DFT results

Within vdW-DF3-opt2, Zr2Zn3 in Cmcm, No. 63 is found to have an average DOS within approximately ±0.2 eV of the Fermi level of 1.006 states/eV per atom. SrCu2Sn in R-3m, No. 166 was studied in r²SCAN-L, where its average DOS within approximately ±0.2 eV of the Fermi level equals 0.293 states/eV per atom and its mean Fermi speed equals 7.244 10⁵ m/s. A (001)-oriented film of Ir2Ni (roughly 12 Å in thickness, a {110} face of the cubic parent, outermost iridium substituted with rhodium) was studied in HSE06 hybrid DFT, where its average DOS within approximately ±0.2 eV of the Fermi level equals 0.733 states/eV per atom. Within HSE06 hybrid DFT, the (010) surface plane of CaMg5Cu2 in Immm, No. 71 (film thickness 8.2 Å) (remark: doubtful) is found to have an average DOS within approximately ±0.2 eV of the Fermi level of 0.478 states/eV per atom.